Crystal	Space group	System	Method	Remark	Axial hyperfine parameter b of ⁹¹Zr (defined by A∥ = a + 2b) [MHz]
monoclinic ZrO2	P21/c	Ca on Zr's site next to Ta on Zr's site, charge -2, spin 1/2, about C1 symmetry, nucleus: Zr with 7 O at 1.98 to 2.34 Å, 3.9 Å from the atom with the most spin	HSE06	hardly checked against measurements for such a metal; the isotropic part lacks core polarization	1.20
α-Al2O3	R-3c	N_O–Zr_Al pair, charge +1, spin 1/2, about C1 symmetry, nucleus: Zr with 5 O at 1.97 to 2.17 Å and 1 N at 2.18 Å, part of the defect, 2.18 Å from the atom with the most spin	PBEsol on HSE06 geometries	the isotropic part lacks core polarization	-12.2
cubic Y2O3	Ia-3	Zr_Y, charge 0, spin 1/2, on the Y site with 6 O at a mean 2.28 Å, about C3 symmetry, nucleus: Zr with 6 O at 2.17 to 2.25 Å, part of the defect and with the most spin	HSE06	hardly checked against measurements for such a metal; the orbital term is left out, and may be large; the isotropic part lacks core polarization	-10.1
hafnium zirconium oxide (HfZrO4)	Pc	Al_Zr–F_O pair, polar orthorhombic phase, Hf and Zr in alternate (001) planes, charge -1, spin 1/2, on the O site with 1 Hf and 2 Zr at a mean 2.11 Å, about C1 symmetry, nucleus: Zr with 7 O at 2.06 to 2.29 Å, 3.49 Å from the atom with the most spin	DD-PBE0 on HSE06 geometries	hardly checked against measurements for such a metal; the orbital term is left out, and may be large; the isotropic part lacks core polarization	-1.96